First-principles data

Calculations on the reaction In(CH3)3(g) + NH2* → NH(In(CH3)2)* + CH4(g) (exchange with a surface group; the two bonds swap partners) at a surface Al atom on AlN (10-10) surface, otherwise clean (H bonded to a neighbouring N, A = 1.23 nm² per cell) with rev-vdW-DF2//r2SCAN+rVV10 (remark: not checked against measurements; the reference surface relaxed to a lower form; the surface rearranged as it relaxed) yield a pre-reaction adsorption energy, negative when bound of -2.10 eV. With DLPNO-CCSD(T)/CBS//B3LYP-D4 plus ωB97M-V/SMD solvation, we obtain for hydrolytic cleavage of the silicon–oxygen bond of the SiO2 model compound Si(OSiH3)2(OH)-OSiH3 by H2O in an aqueous medium (associative reaction in pure water with 3 more waters included explicitly) (remark: this method missed its lab check; in ωB97M-V/SMD it lies below a neighboring minimum, so is no barrier from that side) a Gibbs free energy of the second transition state (H transfer) relative to the separated reactants at 25 °C of 89.5 kJ mol⁻¹ and a TS3 free energy referenced to the free reactants (H transfer, 25 °C) of 84.7 kJ mol⁻¹. With HSE06 ΔSCF on r2SCAN geometries, we obtain for an O atom (of a hydroxyl; neighbours In at 2.20 Å (which has 6 O), In at 2.23 Å (6 O), In at 2.29 Å (6 O); H at 0.995 Å; 1.0 Å from the defect) at interstitial H (charge +1; as a hydroxyl; nearest metals In at 2.6 Å, In at 2.7 Å, In at 2.7 Å, In at 2.8 Å and In at 3.0 Å) in amorphous In-Zn oxide (In:Zn = 5:1) (remark: a learned potential made the glass; without the cell's charged background, about 0.2 eV higher per unit of positive charge) an O 1s core-level shift (CLS) from the mean O binding energy in the pristine film of 1.93 eV. With CCSD(T)//ωB97X-D3(BJ), we obtain for the gas-phase reaction e + HfHF3 → HfF3 + H⁺ + 2e (remark: not checked against measurements) a minimum energy thermochemically required for the reaction at 0 K of 17.01 eV. With ωB97M-V//ωB97X-D3(BJ), we obtain for gaseous MoBr2(CO)⁻ (quartet, anion of: dibromo(carbonyl)molybdenum) (remark: the doublet is spin-contaminated, so the true gap may differ much) a change in electronic energy from quartet to doublet of 0.23 eV. Calculations on an O atom (bonded to 2 Si at 1.62 to 1.66 Å with an angle of 156°; 2.5 Å from the defect's centre; 0.3 Å into the amorphous SiO2 from the interface) at an O vacancy (charge 0; 0.5 Å into the amorphous SiO2 from the interface) in a stack of Si(001)–SiO2 interface with PBEsol ΔSCF on HSE06 geometries (remark: atoms' shifts narrowly missed their lab check; one small model of the interface) yield an E_B − ⟨E_B⟩ for O 1s (average taken inside the amorphous SiO2 without the defect) of -1.23 eV, an initial-state contribution to the O 1s core-level shift relative to the mean line position inside defect-free amorphous SiO2 of 0.09 eV and a final-state contribution to the O 1s core-level shift relative to the mean line inside defect-free amorphous SiO2 of -1.32 eV. With PBEsol ΔSCF on r2SCAN geometries, we obtain for a pair made of Si incorporated on the Hf sublattice and C incorporated on the O sublattice (Si_Hf–C_O) in monoclinic hafnium oxide (#14) (charge +2, on the O site with 3 Hf at 2.04 to 2.14 Å, atom: Si with 4 O at 1.72 to 1.86 Å and 1 C at 1.84 Å, part of the defect) (remark: such values missed their lab check; the frozen core may make Si's shifts 10 to 20% too large) a Si 2p BE shift referenced to the silicon-on-hafnium defect with charge 0 of -0.27 eV. Calculations on C solutes at the symmetric Σ3 (111)[1-10] tilt boundary in bcc Mo (interstitial, 2.91 solute atoms/nm²) with r2SCAN meta-GGA yield a shortest C–Mo interatomic distance of 2.12 Å, a Bader charge on the carbon solute of -1.52 e and an expansion normal to the boundary relative to the clean boundary of 0.11 Å. With RPBE//rev-vdW-DF2, we obtain for the Hf(HBr)(NH)* fragmentation step giving Hf(NH)* + HBr* on a HfN(100) slab with an Hf/N mixed termination (remark: the program warned about an electronic state; a pose with a barely broken bond is lower; a lower path, on which other bonds change too, may exist; a reactant or product has no intact minimum) a transition-state energy relative to the adsorbed reactant of 0.76 eV. Calculations on the gas-phase reaction e + MgBr2 → MgBr + Br⁺ + 2e with B2GP-PLYP-D3(BJ)//ωB97X-D3(BJ) (remark: not checked against measurements) yield a minimum energy thermochemically required for the reaction at 0 K of 15.70 eV. Calculations on a Zn atom (bonded to 4 O; 2.60 Å from the defect) at interstitial H (charge -1; as a hydroxyl; nearest metals Ga at 2.6 Å, Zn at 2.6 Å, Zn at 2.7 Å, In at 3.0 Å and Ga at 3.2 Å) in InGaZnO4 with an amorphous structure with r2SCAN meta-GGA (remark: such values missed their lab check; a learned potential made the glass; it may ionize in a larger cell; metals trap two of the electrons, and in HSE06 such forms are almost never as stable as charge +1; includes a lasting rearrangement of the glass) yield a QCC C_Q for Zn-67 of 24.1 MHz and a η (EFG) of 0.83. With ωB97M-V//r2SCAN+rVV10, we obtain for butanethiol adsorbed on amorphous SiO2 with 4.1 Si-CH3 per nm² (1.45 nm² cell) (remark: not checked against measurements; one patch of a glass that a learned potential made; the slab may have a lower form) a molecular adsorption energy (negative if bound) of -0.66 eV. With ωB97X-D3(BJ), we obtain for gaseous triaz⁻ (singlet, anion of: the neutral radical of the 1,3-diisopropyltriazenido ligand) an E_ZPE of 5.473 eV. Calculations on a surface O atom (bonded to 2 H and Al; donating an H bond to O; 0.7 Å below the adsorbate-free surface's top heavy atom) beside reacted HF (split into F (on Al) and H (on O)) on amorphous Al2O3 surface at a coverage of 7.2 OH per nm² (adsorption density 0.90 nm⁻²) with r2SCAN on r2SCAN+rVV10 geometries (remark: one small patch, and a learned potential made the glass; the surface is metastable, as it has a lower form; other products may be lower) yield a net Bader charge of the oxygen atom in the ground state of -1.44 e and a QTAIM charge of O in the presence of the core hole, including the hole's charge of -0.90 e. Calculations on P on Cu's site in CuAl2 (I4/mcm) with r2SCAN meta-GGA yield a relaxation volume V_rel calculated with a supercell of 192 lattice sites of 4.3 Å^3 and a distance from the point-defect atom to the closest copper atom of 2.37 Å. Calculations on Mn incorporated on the Si sublattice (Mn_Si) in 4H-silicon carbide (4H, site Si_k, q = -2, 2S = 5, no phonon-carrier scattering, directional avg.) with PBEsol (partly with r2SCAN force constants) + T-matrix and Boltzmann transport (remark: the same calculation in r2SCAN missed its lab check on dopants that give free carriers; the defect's scattering is probably a little low; leaves out scattering by the defect's spin or reorientation) yield a concentration of defects at which the phonon thermal conductivity at 300 K falls by 10% of 3.4e+18 cm^-3 and a concentration of defects at which the phonon thermal conductivity at 300 K falls by 50% of 7.9e+19 cm^-3. Calculations on P on O's site in Dy2O3 (Ia-3) with HSE06 hybrid DFT (remark: an unsure finite-size correction; the host's gap may be too narrow; not checked against measurements; 4f levels left out) yield a (+/5+) level relative to the valence band maximum of 2.41 eV and a (+/5+) level's depth below the conduction band minimum of 3.07 eV. Calculations on layered hexagonal ZnO with Ti donors on 2.08% of the cation sublattice and compensating metal-site vacancies on 2.08% of it, flat layers imposed (fully relaxed Zn46TiO48 supercell, one special quasi-random structure) with DFT-LDA (remark: not checked against measurements) yield an energy referenced to the wurtzite polymorph of 103.1 meV per formula unit. Calculations on a free-standing 0.47 nm diameter [110] nanowire of Al3Sc (Pm-3m) (6 atoms per repeat, as Al4Sc2, 300 K, current along the wire) with PBEsol on rescaled r2SCAN geometries (remark: not checked against measurements) yield a ballistic Landauer conductance at μ − E_F = -0.2 eV of 1.96 G₀, a ballistic Landauer conductance at μ − E_F = -0.1 eV of 2.00 G₀, a ballistic Landauer conductance at μ − E_F = +0.1 eV of 2.92 G₀ and a ballistic Landauer conductance at μ − E_F = +0.2 eV of 2.40 G₀. Calculations on the etch step (*Si)SiF3 → *SiF + SiF2(g) (SiF2 leaving; once the site has reacted with 2 F2) on Si(110), with one F on each top Si atom (1.25 nm² cell) with HSE06-D3(BJ)//r2SCAN+rVV10 (remark: r2SCAN+rVV10 missed its lab check on barriers; may include the relief of strain in an etched pit) yield a transition-state energy relative to the adsorbed products of 0.65 eV. With r2SCAN meta-GGA, we obtain for a-In-Ga-Zn-O (In:Ga:Zn = 1:1:4) containing an O_i defect (at a site where it rests at charge 0 as a peroxide ion, with O bonded to Zn at 2.03 Å, Zn at 2.10 Å, Zn at 2.11 Å, and O bonded to Zn at 1.96 Å, In at 2.26 Å, Fermi level at the conduction band minimum, against ½O2) (remark: a learned potential made the glass; not checked against measurements, and a related check on crystals missed; one site in one model) a defect formation energy, q = 0 of 0.51 eV and a defect formation energy, q = -2 of -0.59 eV. Calculations on gaseous MoMe5⁺ (triplet, rearranged, cation of: pentamethylmolybdenum) with ωB97X-D3(BJ) yield a minimum Mo-C distance of 2.049 Å. Calculations on the reaction Zr* + 4 F* + 3 HCOOH(g) → Zr vacancy + ZrF(HCOO)3(g) + 3 HF(g) at a top Zr atom (originally bonded to 6 F) on β-ZrF4 (100) surface (1.54 nm² slab cell) with HSE06-D3(BJ)//r2SCAN+rVV10 (remark: r2SCAN+rVV10 missed its lab check on which materials etch) yield an overall reaction energy, normalised to the number of atoms removed of 3.70 eV. Calculations on an In atom (neighbours O at 2.03, 2.11, 2.15, 2.20 and 2.31 Å; H at 2.35 Å; nearest metal Zn at 2.85 Å; 2.35 Å from the defect) at interstitial H (charge 0; as H on metal; nearest metals Zn at 1.8 Å, Zn at 2.0 Å, In at 2.3 Å, In at 3.0 Å and Zn at 3.1 Å) in a-InZnO (In:Zn = 1:3) with HSE06 on r2SCAN geometries (remark: a learned potential made the glass; the structure isn't a minimum in HSE06; this form is never the stable one in HSE06) yield a s-orbital spin population in the atom's PAW sphere of -0.004 electrons, a p component of the local spin magnetization in the PAW sphere of -0.004 electrons and a spin-up minus spin-down d occupation in the atom's PAW sphere of 0.004 electrons. Calculations on the reaction BH2* → BH* + H* (decomposition of an adsorbed fragment; the group's H moves to a surface Ge atom that is three or more bonds from its site, and its B atom bonds to a surface Ge atom that is two bonds from its site) at the two atoms of one dimer (Ge-BH2 and Ge-H) on otherwise clean 2×1-reconstructed Ge(001) under an in-plane strain of −1.5% (in-plane supercell area 2.48 nm²) with transition-state theory on r2SCAN+rVV10 (remark: this method missed its lab check on barriers; a state with two lone dangling bonds may have a lower, spin-polarized form; the surface rearranged as it relaxed) yield a log10 k (k in s⁻¹) at 300 °C of -2.7, a log10 k (k in s⁻¹) at 400 °C of -0.4 and a log10 k (k in s⁻¹) at 500 °C of 1.4. Calculations on the reaction HI(g) → I(surface) + 1/2 H2(g) on clean Cu(100) surface after uptake of 11.8 I atoms/nm² (1.01 nm² slab cell) with rev-vdW-DF2//r2SCAN+rVV10 (remark: r2SCAN+rVV10 missed its lab check; a rebuilt layer, which a real surface needn't reach) yield a cumulative average reaction energy up to this coverage, starting from zero of -1.06 eV. With optB88-vdW//rev-vdW-DF2, we obtain for the loss of one H atom from adsorbed CH3C(CH2)OH to the Ru(10-11) surface, leaving CH3C(CH)OH* and H* (remark: not checked against measurements) a Δ_rE for separately adsorbed species of -0.34 eV. Calculations on polar orthorhombic (Pca21) ZrO2 with Y on 6.25% of the cation sites, Ce on 3.12% of the cation sites and compensating vacancies on 1.56% of the O sites (stress-free, one quasi-random Zr29Y2CeO63 cell, uniform polarization reversal through the tetragonal structure) with r2SCAN+rVV10 yield a V‡ per cation site of 34.46 Å^3 and a theoretical band gap (at the transition state) of 2.4 eV. With RPBE, we obtain for Cu on W(110)-supported pseudomorphic bilayer Ag (one adatom) (remark: the same calculation in r2SCAN+rVV10 missed its lab check on metal adatoms; the added element's arrangement is assumed) an E_b of the adatom relative to the free atom (negative = bound) of -2.141 eV. Calculations on the reaction Rh(chd)* + O* → Rh* + cyclo[CH(O)CH2CH2CHCHCH]* on Rh(111) (chd: 1,3-cyclohexadiene) with RPBE//rev-vdW-DF2 (remark: the saddle is only one stage's, and another may be higher; DFT didn't follow the whole path) yield an activation barrier with respect to the separately adsorbed reactants of 2.29 eV. With r2SCAN+rVV10, we obtain for the etch step *TiBr + HBr(g) → *TiBr-Br + H (on 1 O) (HBr splitting its H-Br bond; once the site has reacted with 1 HBr) on bare (101) surface of anatase TiO2 (A_cell = 1.16 nm²) a highest occupied orbital energy of the initial slab on the absolute vacuum scale of -7.30 eV and a lowest unoccupied level of the slab relative to the vacuum level before reaction of -5.29 eV. With ωB97M-V/SMD//B3LYP-D4 with 12 explicit outer waters, we obtain for [Cd(C6H5N3)(H2O)5]2+ in water (octahedral, singlet, ligand bound by 1 ring N, protonated at ring N; ligand, in any protonation state: benzotriazole) a combined IAO charge of all outer-sphere H2O molecules of 0.54 e.